formula & case & functional & remark & Ni 2p3/2 binding energy (referenced to the Fermi level, calibrated to one measured line) [eV] \\
\hline
clean NiSi(010) slab (Miller indices referred to the Pnma cell with b shortest) & surface Ni atom (bonded to 4 Si, and to S of the adsorbate; 0.2 Å above the adsorbate-free surface's top heavy atom) beside intact adsorbed SO2, adsorption density 0.89 nm⁻² & r2SCAN ΔSCF on r2SCAN+rVV10 geometries & its lab check passed, but had no case like this; the thin slab distorts; the surface is metastable, as it has a lower form; its calibration, in a metal, may not carry over & 853.17 \\